First-principles data

Q: What does optB86b-vdW give for a bilayer of PtSSe (S-Pt-Se from the bottom) on HfS2 in AbC BaC stacking (sites lettered from the bottom, anions in capitals, strained to a common lattice) (remark: not checked against measurements; sensitive to the choice of valence shells)?
A: The relative energy ΔE (reference: AbC AcB stacking) is 7.54 meV per unit cell and the vdW gap d_vdW (atomic plane to atomic plane) is 2.946 Å.

Task: estimate the PBEsol ΔSCF on HSE06 geometries result for a C atom (bonded to 3 Si at 1.77 to 1.79 Å; 2.1 Å from the defect's centre; 2.0 Å into the 4H-SiC from the interface) at a Si vacancy (charge -2; spin moment 2 μB; 3.8 Å into the 4H-SiC from the interface) in a stack of SiO2/4H-SiC(11-20) (remark: atoms' shifts narrowly missed their lab check; one small model of the interface; the mean of any spin-split line).
Answer: EB(C 1s) − ⟨EB⟩(C 1s inside defect-free 4H-SiC) -2.39 eV